Simulation summary

Q: What does transition-state theory on rev-vdW-DF2//r²SCAN+rVV10 give for the etch step (*O)2SiF2 + H2(g) → (*O)SiHF2 + *OH (H2 breaking the Si-O back bond; once the site has reacted with 1 HF) on α-cristobalite SiO₂(101) at a single-silanol coverage of 4.9 groups/nm² (1.63 nm² cell) (remark: r2SCAN+rVV10 missed its lab check on barriers)?
A: The log10 of the rate of crossing the barrier in s⁻¹ (from the gas at 1 Torr, per free site, 25 °C) is -34.8, the log10 of the rate of crossing the barrier in s⁻¹ (from the gas at 1 Torr, per free site, 250 °C) is -18.5 and the log10 of the rate of crossing the barrier in s⁻¹ (from the gas at 1 Torr, per free site, 600 °C) is -9.9.

Task: estimate the transition-state theory on r²SCAN+rVV10 result for the reaction GeH4(g) → GeH3* + H* (dissociative adsorption; GeH3 goes to the Si adatom and H to the Si rest atom) at an adatom and the nearest rest atom (bare Si and bare Si) on clean Si(111)-(2×2) with adatoms (1.54 nm² cell) (remark: this method missed its lab check on barriers).
Answer: log10 of the rate of crossing the barrier in s⁻¹ (from the gas at 1 Torr, per free site, 400 °C) -0.2, log10 of the rate of crossing the barrier in s⁻¹ (from the gas at 1 Torr, per free site, 600 °C) 0.8, log10 of the rate of crossing the barrier in s⁻¹ (from the gas at 1 Torr, per free site, 800 °C) 1.4, log10 of the rate of crossing the barrier in s⁻¹ (from the gas at 1 Torr, per free site, 1000 °C) 1.9, log10 of the rate constant of crossing the barrier in s⁻¹ (from the adsorbed state, 400 °C) 6.3 and log10 of the rate constant of crossing the barrier in s⁻¹ (from the adsorbed state, 600 °C) 7.6